DFT results

compound & space group & system & method & surface energy γ [J/m²] \\
\hline
Zr2Fe3Si & P63/mmc & (10-12) surface, ending in Zr over 2 Fe, Zr and Fe & r²SCAN & 2.38 \\
Bi(TeO3)I & P21/c & (110) surface, ending in O over O (out of TeO2), Te, TeO (out of TeO2) and O & r2SCAN+rVV10 & 0.42 \\